Calculated properties

We ran DFT-PBEsol on Cr on Mo's site at the 1/2⟨111⟩ 71° mixed dislocation in Mo [No. 229] (dislocation with b = 1/2⟨111⟩ lying along ⟨111⟩ in the (110) slip plane, defect–image distance 8.1 Å along the line) and found that its shortest bond length of Cr at the dislocation core is 2.36 Å, its Löwdin charge on Cr at the dislocation core is 0.28 e, its separation between the most favourable binding site and the centre of the dislocation core is 1.3 Å and its Voronoi excess volume of its most favourable core site before segregation is -3.4 %.